We ran MACE-MPA-0 (machine-learned potential) on Ti4Pb3BaO12 [I4mm, No. 107] and found that its ΔE_mix vs. P4mm PbTiO3 and P4mm BaTiO3 is 0.348 meV/atom.

When Ti2PbBaO6 [P4mm, No. 99] is calculated with PBE0 (remark: doubtful: it includes the strain energy of another functional's geometry), the ΔE_mix vs. P4mm PbTiO3 and P4mm BaTiO3 is 6.210 meV/atom.